compound; symmetry; case; functional; remark; result
LiTbSe2; R-3m; (10-14) surface, ending in LiTbSe2 over LiTbSe2; r2SCAN; 4f levels left out; mean in-plane tensile surface stress 0.7 N/m
La3BiO3; C2/m; (010)-oriented surface, terminated by La3BiO3 over La3BiO3; r2SCAN; -; "depth of empty surface states below the conduction band minimum 0.47 eV; mean in-plane tensile surface stress -0.2 N/m"
GeAsS; Pnna; point defect Vac_S, growth conditions most conducive to defect formation; r²SCAN+rVV10 with HSE06 band edges; further charges may be stable; "ΔEf(q = +2) with the Fermi energy at the VBM 1.00 eV; ΔEf(q = +1) with the Fermi energy at the VBM 1.22 eV; ΔEf(q = 0) with the Fermi energy at the VBM 1.30 eV; ΔEf(q = -1) with the Fermi energy at the VBM 3.11 eV; ΔEf(q = -2) with the Fermi energy at the VBM 5.38 eV"
CaVAsO6; P-31c; point defect Va_O; r²SCAN with HSE06 band edges; "further charges may be stable; By its imaginary polar vibration the perfect crystal would distort at 0 K, and these numbers are for the undistorted form"; emission FWHM at room temperature for hole capture in charge state +1 0.56 eV
Sr6ZrO8; Fm-3m; Zr on Sr's site; r²SCAN with HSE06 band edges; further charges may be stable; "unpaired-electron count n_unp at a net charge of +2 0.00; unpaired-electron count n_unp at a net charge of +1 1"
Eu2PdH4; Pnma; (001)-oriented surface, terminated by EuPdH over H, from the bulk band edges; r2SCAN; -; electron affinity 1.98 eV
Ni3Ge; I4/mmm; (112)-oriented surface, terminated by Ni3Ge over Ni3Ge; r2SCAN; -; surface energy σ 1.67 J/m2
Ag6CrSiO8; I41/amd; (101) surface, ending in O over 2 Ag and 2 O; r2SCAN; -; electron work function 5.09 eV
InSb2S4Cl; C2/m; point defect Vac_Cl; r²SCAN+rVV10 with HSE06 band edges; further charges may be stable; "ε(+/−) − Ev 1.97 eV; Ec − ε(+/−) 0.23 eV"
Ca2Zr3O8; C2/m; F on O's site, site 4i at 0.4 0 0.57; r²SCAN with HSE06 band edges; further charges may be stable; "ε(+/0) − Ev 4.70 eV; donor ionization energy (+/0) 0.70 eV"
Ag2CdSnTe3S; Cm; (11-1)-oriented surface, terminated by Te over Sn, from the bulk band edges; r²SCAN+rVV10; -; ionization potential (IP) 5.09 eV
HfPtAl; P-62m; (0001) surface, ending in Pt2Al3 over Hf3Pt and, on the other side, ending in Hf3Pt over Pt2Al3; r2SCAN; -; "mean E_surf 2.14 J/m2; mean direction-averaged surface stress (tensile positive) 1.6 N/m"
rock-salt RbH; Fm-3m; point defect Li_i; HSE06; -; "ε(+/0) − Ev 3.77 eV; donor ionization energy (+/0) 0.13 eV"
Ca4GeSe5; I4; (100)-oriented surface, terminated by CaSe over CaSe and CaSe, from the bulk band edges; HSE06; -; ionization potential (IP) 4.73 eV
2H-NbSe2; P63/mmc; (0001) surface, ending in Se over Nb; r²SCAN+rVV10; -; surface energy σ 0.19 J/m2
(La0.25Gd0.75)2O3; P-3m1; chemically disordered alloy; r2SCAN; -; "average lanthanum–oxygen nearest-neighbour (NN) separation 2.50 angstrom; average gadolinium–oxygen nearest-neighbour (NN) separation 2.43 angstrom"
luzonite-type In0.25Ga0.75P; -; point defect C_P, growth conditions most conducive to defect formation; r²SCAN with HSE06 band edges; -; defect formation energy at mid-gap 1.71 eV
GeSb4S7; P21/m; interstitial H; HSE06; -; "ε(+/−) − Ev 1.15 eV; Ec − ε(+/−) 0.47 eV"
Fe7Co; P4/mmm; (101) surface, ending in 2 Fe over 2 Fe and FeCo; r2SCAN; -; electron work function 3.66 eV
4H-SiC; P63mc; Cl on C's site next to a vacancy of C; r2SCAN; Cl_C–v_C(+4) may not be converged; pairing energy ((Cl_C–Vac_C)[4+] from Cl_C[3+] + Vac_C[+], positive = bound) -0.28 eV
Y2CoB10; Pbam; (100)-oriented surface, terminated by a half layer of YB2 over YB2; r2SCAN; -; electron work function 3.40 eV
Ag2Ga2Te3Se; C2; point defect Te_Se, growth conditions most conducive to defect formation; r²SCAN+rVV10 with HSE06 band edges; -; ΔEf(q = 0) with the Fermi energy at the VBM -0.01 eV
Si5O(PO4)6; R-3; point defect N_O, 18f lattice site located at 0.02, 0.82, 0.41; r²SCAN with HSE06 band edges; -; "no-phonon line energy for electron trapping by the defect in charge state 0 5.21 eV; relaxation energy for electron capture in charge state 0 1.45 eV; average phonon energy ⟨ħω⟩ for electron trapping at a defect of charge 0 106 meV; lower limit on the Huang–Rhys factor for electron capture by a center of charge 0 13.8; classical barrier for nonradiative electron capture in the 0 charge state 2.43 eV; peak photon energy emitted if electron capture by the 0 charge state is radiative 3.76 eV"
Y3NiPt2Zn3; P-62m; (10-10)-oriented surface, terminated by a half layer of Zn over Pt; r2SCAN; -; electron work function 3.81 eV